DFT results

DFT (PBEsol) predicts that the (10-10) surface of Ti3Ni3GeSi2 in P-62m (21.0 Å film) has a surface energy σ of 2.9 J/m^2.